Simulation summary

| crystal | symmetry | method | magnetic moment [μB/atom] |
|---|---|---|---|
| Ba3CeS7 | Imm2, orthorhombic | r2SCAN+rVV10 | 0.00 |